crystal  system  theory  remark  result
Os_Pt in free-standing monolayer 1T-PtSe2  -  dielectric-dependent range-separated hybrid r²SCAN  such values missed their lab check  ε(-/2-) − Ev 2.63 eV; Ec − ε(-/2-) -0.15 eV; ε(-1/-2) − E_vac -3.81 eV
MnP-type NiSi (2 -3 5)/(-1 0 -1) asymmetric 104° grain boundary doped with interstitial oxygen  site ranked 1 of 156 by stability with a machine-learned interatomic potential (1 = most stable), 0.79 solute atoms/nm²  LAK + Landauer transport  the same calculation in r2SCAN missed its lab check on pure metals' clean boundaries; may depend on the cell's size; may not be converged  impurity-induced excess boundary resistance (resistance × area) 0 fΩ m²; specific resistance 2.01 fΩ m²; 1 − T̄ for electrons incident from the (2 -3 5) grain (T̄ = mean transmission probability) 52.8 %; 1 − T̄ for electrons incident from the (-1 0 -1) grain (T̄ = mean transmission probability) 56.1 %; areal Landauer conductance 0.2710 ×10¹⁵ S/m²